We ran r2SCAN+rVV10 on an Al monomer on Ag(100) and found that its distance to the nearest Ag atom (at the easiest hop's saddle) is 2.50 Å, its height above the clean surface's outermost atom (at the easiest hop's saddle) is 1.95 Å, its Bader charge (at the easiest hop's saddle) is 0.73 e and its magnitude of its Hirshfeld spin moment (at the easiest hop's saddle) is 0.00 μB.